AgCu₂PS₄ (Pmn2₁) by PET-MAD corrected by r2SCAN, by classical dynamics (remark: an upper limit) => log Cu tracer diffusivity (or upper bound) in the defect-free crystal at 600 K -8.29 log₁₀ of cm²/s, log₁₀ Cu-ion conductivity (or upper bound) of the defect-free crystal at 600 K from MD with a DFT-corrected potential -3.68 S/cm
KSi2H (P3m1) by HSE06 => theoretical direct band gap 2.47 eV
beta-HfNI by HSE06 => theoretical direct band gap 2.95 eV
Si: silicon with 1 B and 3 N added, and 3 Si removed, structure 08c5aa by PBEsol => E_rel (start = 0) 1.18 eV